DFT results

fluorinated monoclinic HfO2(001), with 7.6 bridging F per nm², Hf atom (bonded to 4 N, and to O and F of the surface) of intact adsorbed Hf(NMe2)4, coverage 0.95 per nm² by HSE06 ΔSCF on r2SCAN+rVV10 geometries (remark: its lab check passed, but had no case like this; one of several forms of this termination; the surface is metastable, as it has a lower form; its calibration, in a metal, may not carry over; less sure for a transition metal in a compound) -> core-level Hf 4f7/2 binding energy (from the vacuum level of the adsorbate-free surface, calibrated to one measured line) 21.61 eV